First-principles data

| crystal | symmetry | method | result |
|---|---|---|---|
| K₆Br₅F | C2/m | r2SCAN+rVV10 | hole effective mass along [100] 3.0 m_0; hole effective mass along the b axis 3.4 m_0; hole effective mass perpendicular to the ab plane 6.9 m_0 |
| NaAgCO₃ | C2/c | r2SCAN | effective mass of holes at 2° to the c-axis 0.85 m_0; m_h* (2° from a*) 3.5 m_0; hole effective mass along the b axis 14 m_0 |
| K₂Ag₂SnTe₄ | Fmm2 | r2SCAN+rVV10 | hole effective mass along the b axis 0.26 m_0; c-axis hole effective mass 1.1 m_0; hole effective mass along [100] 2.0 m_0 |
| TlAg2MoCl8 | P-1 | r2SCAN+U+rVV10 | m_h at 13° to [100] 6.4 m_0; effective mass of holes at 13° to the c-axis 6.7 m_0; hole effective mass at 3° from the normal to the ac plane 32 m_0 |
| C₆H₈Cl₂CuN₂ | C2/m | r2SCAN+rVV10 | hole effective mass along the b axis 5.6 m_0 |
| C₁₇H₁₀ClF₄N₃ | P1̄ | r2SCAN+rVV10 | m_h* (2° from b) 5.4 m_0 |
| Cs₂BeO₂ | C2/m | r2SCAN | m_h at 2° to [100] 4.0 m_0; hole effective mass along the b axis 8.6 m_0; hole effective mass at 2° from the normal to the ab plane 9.6 m_0 |
| SrLaAgTe₃ | Pnma | r2SCAN+rVV10 | hole effective mass along [100] 0.75 m_0; hole effective mass along the b axis 0.99 m_0; c-axis hole effective mass 1.3 m_0 |
| Hf₂Sb₂S₇ | Imm2 | r2SCAN+rVV10 | hole effective mass along the b axis 0.68 m_0; hole effective mass along [100] 2.2 m_0; c-axis hole effective mass 4.1 m_0 |
| NH₄RbBr₂ | I4₁/amd | r2SCAN | effective mass of holes in the a–b plane 3.5 m_0; c-axis hole effective mass 4.0 m_0 |
| Li2HgP4O12 | P21/c | r2SCAN | hole effective mass along the b axis 11 m_0; hole mass along an axis tilted 20° from [101] 14 m_0; hole mass along an axis tilted 20° from [101̄] 18 m_0 |
| Rb₂CoNp₃O₁₂ | R3̄m | r2SCAN | effective mass of holes in the a–b plane 29 m_0 |
| RbPBr₃ | P1̄ | r2SCAN+rVV10 | effective mass of holes at 17° to the c-axis 1.6 m_0; m_h at 8° to [100] 3.9 m_0; hole effective mass at 2° from the normal to the ac plane 36 m_0 |
| SrRu₂O₆ | P3̄1m | r2SCAN | effective mass of holes in the a–b plane 1.2 m_0; c-axis hole effective mass 10 m_0 |
| PbFe₃O(PO₄)₃ | P2₁/m | r2SCAN+U | hole effective mass along the b axis 1.6 m_0; hole effective mass along [100] 2.4 m_0; hole effective mass perpendicular to the ab plane 29 m_0 |
| MgInCrO₄ | P4₁22 | r2SCAN+U | effective mass of holes in the a–b plane 17 m_0; c-axis hole effective mass 22 m_0 |
| InGaN2 | I-42d | r2SCAN | effective mass of holes in the a–b plane 0.96 m_0; c-axis hole effective mass 0.90 m_0 |
| CoPa₂SnO₈ | Cmmm | r2SCAN+U | hole effective mass along the b axis 3.0 m_0; c-axis hole effective mass 13 m_0; hole effective mass along [100] 15 m_0 |
| MgNiPuO6 | C2/c | r2SCAN+U | m_h at 24° to [100] 1.2 m_0; hole mass along an axis tilted 4° from [101] 5.8 m_0; hole effective mass along the b axis 18 m_0 |
| BaCaCdCl6 | P-31c | r2SCAN+rVV10 | effective mass of holes in the a–b plane 14 m_0; c-axis hole effective mass 9.7 m_0 |
| AuGeAs | C2 | r2SCAN | effective mass of holes at 15° to the c-axis 0.092 m_0; hole effective mass along the b axis 0.37 m_0; m_h* (15° from a*) 2.1 m_0 |
| KCoMoS₃ | P2₁/m | r2SCAN | hole effective mass along the b axis 1.3 m_0; [101] hole mass 1.8 m_0 |
| SbOF₃ | P1̄ | r2SCAN+rVV10 | m_h at 17° to [100] 5.5 m_0; m_h* (9° from b) 19 m_0 |
| CsPdGaF₆ | P312 | r2SCAN | effective mass of holes in the a–b plane 39 m_0 |